Calculations on Cu2PbS4Zn (space group I-42m, No. 121) with PET-OMAD-S (machine-learned potential) (remark: without LO-TO splitting) yield a highest zone-center phonon frequency of 310 cm-1.
Calculations on RbSTl (space group P3m1, No. 156) with SevenNet-0 (machine-learned potential) yield a volume of 40.1 Å³/atom.
Calculations on AlCuHg2S4 (space group I-42m, No. 121) with r2SCAN+SOC yield a hole mass (harmonic mean over directions) of 2.802 m_e.
Calculations on CaO6Pd2Ra (space group P3m1, No. 156) with PBEsol yield a mean electron effective mass of 2.61 m_e.
Calculations on AlInGaBAs4 (space group Pm) (at 3 GPa) with vdW-DF-C09 yield a volume of 21.2 Å³/atom.
With PET-MAD-S 1.6 (machine-learned potential), we obtain for Al4MoRu5 (space group P4/mmm, No. 123) (remark: without LO-TO splitting) a highest zone-center phonon frequency of 369 cm-1.
With LDA, we obtain for CuMo2Rh (space group Pmmm, No. 47) a density of states within about 0.2 eV of the Fermi level of 0.676 states/eV per atom and a mean Fermi velocity of 4.478 10⁵ m/s.
Calculations on Al3Ba3Ge2O14Sb (space group P321, No. 150) (with the lattice vectors of Ba3Ga3Ge2SbO14) with DD-r2SCANH+SOC yield a calculated band gap of 7.04 eV.
With r2SCAN, we obtain for CsF6Os (space group R-3m, No. 166) (under +2.4% shear between [1-100] and [11-20]) a largest spin moment on one atom of 1.675 μB, an energy relative to the unstrained cell of 0.335 meV/atom and a shear stress of 0.241 GPa.
With vdW-DF3-opt1, we obtain for Al2AsB3P4 (space group R3m, No. 160) a density of states within about 0.2 eV of the Fermi level of 0.095 states/eV per atom.
Calculations on Cl2PtS2 (space group C2/m, No. 12) with HSE06+D3 yield a lowest optical phonon at the zone centre (negative if imaginary) of 99.00 cm⁻¹.
With PBEsol, we obtain for Mg4Te3S (space group P-43m) a formation energy of -0.94 eV/atom.
With MACE-MPA-0 (machine-learned potential), we obtain for V2W3C2N3 (space group P-6m2) a volume of 9.6 Å³/atom.
With PBEsol, we obtain for Hg2MgTe3 (space group P3m1, No. 156) a volume of 34.1 Å³/atom.
Calculations on BeZnSe2 (space group P-4m2) with PBEsol+D3 yield a volume of 19.1 Å³/atom.
With PBEsol, we obtain for TaPt (space group Amm2) a bulk modulus of 250 GPa.